Crystal	Case	Functional	Remark	Lattice thermal conductivity at 300 K (1e21 defects/cm³) [W/(m K)]
4H-SiC	Pt-on-Si substitution, 4H polytype, hexagonal (h) Si site, charge +2, no free-carrier scattering, averaged over directions	HSE06 (partly with r²SCAN force constants) + T-matrix and Boltzmann transport	the same calculation in r2SCAN missed its lab check on dopants that give free carriers; the defect's scattering is probably a little low; rough, as it's largely extrapolated to long waves; from a small supercell, whose images affect the defect strongly	37.7